{"compound": "Ca1 Cr1 F5", "space_group": "#12", "system": "Fe atom occupying a Cr lattice site (site 1 of 2), 1-in-4 replacement", "method": "WC", "remark": "doubtful: it includes the strain energy of another functional's geometry", "energy of substitution [eV]": 1.9}